{"compound": "orthorhombic Cr3 Ru1 Zr2", "space_group": "Cmcm", "method": "r²SCAN", "total magnetic moment per atom [μ_B/atom]": 0.39}
{"compound": "hexagonal Mn12 P7 V2", "space_group": "P-6", "method": "r²SCAN", "total magnetic moment per atom [μ_B/atom]": 0.23}